Task: estimate the rVV10 result for C₃I₃Sb₃ in R3̄c, No. 167 (at 3 GPa).
Answer: electron effective mass m* 0.51 m₀